Computed values

| crystal | symmetry | theory | shear modulus (Hill average) [GPa] | Young's modulus (Hill average) [GPa] | elastic constant C11 [GPa] | elastic constant C12 [GPa] | elastic constant C13 [GPa] | elastic constant C33 [GPa] |
|---|---|---|---|---|---|---|---|---|
| Pd9In2Sn | P-3m1, no. 164 | PET-OMat-S (machine-learned potential) | 40.42 | 110.7 | 211.9 | 112.4 | 98.59 | 225.5 |